Computed values

- cesium perchlorate (CsClO₄) (P4̄3m): HSE06 net moment 0.00 μB/atom
- KPd2P (P4/nmm): r2SCAN shear modulus 20 GPa, Young's modulus 50 GPa